DFT results

With HSE06, we obtain for In2BiS4 (#74) a DOS within ~0.4 eV of E_F of 0.223 states/eV per atom.
With PBEsol, we obtain for Pt2GeSi (#26) a volume of 15.5 Å^3/atom.
With r²SCAN, we obtain for HfPdZn4 (#123) a cell length a of 3.021 Å, a cell length c of 9.977 Å, a crystal density of 9.963 g/cm^3, an average nearest-neighbor distance ⟨d_NN⟩ of 2.665 Å and a minimum atomic pair distance r_min of 2.619 Å.
Calculations on Mn4Fe3NiGe4 (#44) with SevenNet-0 (machine-learned potential) yield a heat of formation of -0.14 eV atom⁻¹.
Calculations on a nitrogen substitutional on oxygen (N_O) (next to 4 Sr) in Sr2Ru2O7 (#141) (substitution level 1/28) with PBEsol+DMFT yield a largest paramagnetic-state d-shell local moment at long times of 1.719 μ_B and a max. instantaneous d moment of 2.266 μ_B.
With r²SCAN, we obtain for an arsenic substitutional on nitrogen (As_N) in fluorite-type uranium dinitride (substitution level 1/32) a substitution energy E_sub of 4.90 eV.
With mBEEF, we obtain for Zr2TiN2 (#12) a DOS within ~0.2 eV of E_F of 0.389 states/eV per atom.
Calculations on Y2Hf3TiRh6 (#107) with SevenNet-0 (machine-learned potential) yield a heat of formation of -0.88 eV atom⁻¹.
Calculations on a neutral selenium-on-platinum antisite defect (Se_Pt) (site 2 of 2) in Zr2Pt3Se10 (#164) (45-atom simulation cell) with r2SCAN+D3(BJ) yield an average displacement of first-nearest-neighbor atoms away from the defect site of 0.140 Å and a maximum host-atom displacement Δr_max of 0.142 Å.
Calculations on the BaPdZn2(001) surface (#63) (film 15.1 angstroms in thickness) with r²SCAN yield an average nearest-neighbor distance ⟨d_NN⟩ of 2.700 Å, a geometric slab thickness excluding atomic radii of 13.90 Å and a minimum atomic pair distance r_min of 2.501 Å.
With r2SCAN+SOC, we obtain for a gold substitutional on arsenic (Au_As) in Cu3AsS4 (#215) (substitution level 1/4) a DOS within ~0.4 eV of E_F of 0.494 states/eV per atom.
With N12, we obtain for RbMnSe2 (#119) a DOS within ~0.2 eV of E_F of 0.505 states/eV per atom, a mean Fermi velocity ⟨v_F⟩ of 2.935 10⁵ m/s, a spin polarisation in the vicinity of the Fermi level of 93.43 % and a highest spin moment of any atom of 3.556 μ_B.
Calculations on a zinc substitutional on nickel (Zn_Ni) in RhPdNiAl (#216) (substitution level 1/8) with PBEsol yield a DOS within ~0.4 eV of E_F of 1.063 states/eV per atom, a spin polarisation in the vicinity of the Fermi level of -38.42 % and a highest spin moment of any atom of 0.559 μ_B.
Calculations on a sodium substitutional on potassium (Na_K) in K2HfH6 (#189) (substitution level 1/12) with PBEsol yield a substitution energy E_sub of 0.24 eV.
With PBEsol, we obtain for TiIn7As5Sb3 (#8) (pair in the close arrangement) (remark: doubtful: the cells may differ in a second way, such as a distortion that only some of them made, so their differences needn't come from the stated change) a binding energy E_b of the defect pair (negative for attraction) of -0.286 eV.
Calculations on a copper substitutional on cadmium (Cu_Cd) (site 1 of 2) in MgCd2Zn3O6 (#6) (substitution level 1/4) with HSE06 (remark: doubtful: it includes the strain energy of another functional's geometry) yield a substitution energy E_sub of 0.99 eV.
Calculations on a neutral zinc-on-iridium antisite defect (Zn_Ir) in ZrIr2Zn (#225) (32-atom host supercell, chemical potentials taken from the elemental phases) with N12 (remark: doubtful: it includes the strain energy of another functional's geometry) yield a defect formation enthalpy ΔH_f of 1.24 eV.
Calculations on a sheet of neodymium tritelluride (#63) (number of layers: 1) with rVV10 (remark: doubtful) yield a DOS within ~0.2 eV of E_F of 0.507 states/eV per atom and a spin polarisation in the vicinity of the Fermi level of 44.13 %.
Calculations on a chlorine substitutional on oxygen (Cl_O) (site 1 of 2) in Mg2ScNbO6 (#146) (substitution level 1/24) with r²SCAN yield a total spin moment per cell of 1 μ_B and a highest spin moment of any atom of 0.476 μ_B.
Calculations on the rock-salt lead polonide(001) surface (film 9.9 angstroms in thickness) with TASK yield an electron affinity of 3.18 eV.
With PBEsol, we obtain for a neutral bromine vacancy defect (Vac_Br) in SmBi2O4Br (#123) (32-atom simulation cell) a DOS within ~0.4 eV of E_F of 0.762 states/eV per atom, a spin polarisation in the vicinity of the Fermi level of 96.74 %, a total spin moment per cell of 20.61 μ_B and a highest spin moment of any atom of 5.068 μ_B.
Calculations on LaRh2P2 (Fmmm) with r2SCAN+SOC yield a DOS within ~0.4 eV of E_F of 0.384 states/eV per atom.
Calculations on a silver substitutional on manganese (Ag_Mn) (11-fold site) in Mn2Ge (#194) (with 25% silver) with LDA yield a DOS within ~0.4 eV of E_F of 1.007 states/eV per atom, a spin polarisation in the vicinity of the Fermi level of -41.11 %, a total spin moment per cell of 9.504 μ_B and a highest spin moment of any atom of 3.275 μ_B.
Calculations on Y4Ni6TlInGe8 (I-42m) with SG4 yield a DOS within ~0.4 eV of E_F of 0.386 states/eV per atom.